Calculated properties

Crystal & Space group & Functional & Bulk modulus [GPa] \\
\hline
K1 S2 Sc1 & C2, #5 & PET-MAD-S 1.6 (machine-learned potential) & 11 \\